Simulation summary

a fit to the RPA's screening (on r2SCAN's bands) gives monoclinic Cu₂Ga₂SSe₃ (space group C2) a reciprocal screening length of 1.23 Å⁻¹. a learned potential, Reuss's bound at 300 K, on a structure that the potential relaxed and DFT didn't gives orthorhombic B₆CeCo₂ (space group Immm) a bulk modulus in the Reuss approximation at 300 K computed with a machine-learned force field of 218 GPa. r2SCAN+rVV10 predicts that Hf2Te4O11Cl2 (space group P-1) has a magnetization M of 0.00 μ_B/atom. r2SCAN gives BaLa3Bi4 (space group Pm-3m) an Allen-Dynes logarithmic average frequency ω_ln calculated with the r2SCAN functional of 8.2 meV and an electron–phonon coupling constant times mean square phonon energy in r2SCAN of 26 meV². HSE06 predicts that trigonal BHN (space group P3m1) has a calculated energy gap of 6.78 eV. r2SCAN gives monoclinic rubidium tantalate a ρ of 6.27 g/cc, an E_hull (compound itself excluded from the hull) of -14 meV per atom and a cohesive energy per atom of 6.30 eV atom⁻¹. r2SCAN+rVV10 predicts that Lu5PtTe4 (space group I4/m) has a mean atomic volume of 27.1 A^3/atom. HSE06, on the structure from r2SCAN+rVV10 predicts that monoclinic sodium trifluoroberyllate (space group Cc) has a HSE06 electronic dielectric constant of 1.65. a learned potential predicts that tetragonal dimolybdenum boride has a relative energy ΔE of the most stable other search candidate vs. this crystal (both optimised with a machine-learned potential alone) of -3 meV per atom. PBEsol gives tetragonal Tl-2201 (wavelength: 633, thickness: 200) a CIE 1976 colour parameter b* of -3, a C* of 4, a flat-surface absorptance averaged over the solar spectrum of 75 %, a visible light transmission (VLT) at 200 nm film thickness of 4 %, an energy width of the hyperbolic regime of 0.71 eV and a reflectance difference between polarizations at 633 nm of 14 points. r2SCAN+rVV10 predicts that NH4F (space group P63mc) has a ρ of 1.02 g/cc, an E_hull (compound itself excluded from the hull) of 5 meV per atom and a cohesive energy per atom of 3.46 eV atom⁻¹. When it is measured, the density is 1.015 g/cm³ (solid, 298 K). r2SCAN with spin-orbit coupling gives tetragonal HgInTe₄Tl (space group I-4) a r²SCAN single-axis weight of the spin polarisation at the bottom of the conduction band of 50 %, an overall weight of one spin axis in the CB-edge spin texture with the r2SCAN meta-GGA of 50 % and a valley splitting energy at the top of the valence band with the r2SCAN meta-GGA of 0.000 meV. r2SCAN gives TlSeH (space group P21/m) an average effective mass of the heavier carrier of 0.41 m0. r2SCAN+rVV10 gives tetragonal CaFMg₅Tl (space group P4/nmm) a magnetization M of 0.00 μ_B/atom. r2SCAN gives cubic O₆Pb₂TaY (space group Fm-3m) an E_f of -2.52 eV atom⁻¹. r2SCAN+rVV10 predicts that Rb2NaSbCl6 (space group Fm-3m) has a ρ of 2.96 g/cc and a cohesive energy per atom of 3.15 eV atom⁻¹.